Calculated properties

Task: estimate the r2SCAN + spin-orbit coupling result for InCrO4Cl (C2/m).
Answer: VB spin splitting 0.00 meV, spin-splitting coefficient α_VB 0.00 eV Å, conduction-band spin splitting Δ_c 0.00 meV and spin-splitting strength α in the conduction band 0.00 eV Å

Task: estimate the r2SCAN + spin-orbit coupling result for Na4ZnPd3O8 (C2/m).
Answer: VB spin splitting 0.00 meV, spin-splitting coefficient α_VB 0.00 eV Å, conduction-band spin splitting Δ_c 0.00 meV and spin-splitting strength α in the conduction band 0.00 eV Å